Simulation summary

Se$_{2}$Te$_{2}$VW (space group P3m1)
functional: DFT-r2SCAN
electronic density of states near the Fermi level (within about 0.4 eV): 0.218 states/eV per atom
DOS spin polarization near E$_{F}$: -12.76 %
largest on-site spin moment: 1.079 μB

A15 Nb3Sn (space group Pm-3n)
functional: WC
remark: doubtful
electronic density of states near the Fermi level (within about 0.4 eV): 1.096 states/eV per atom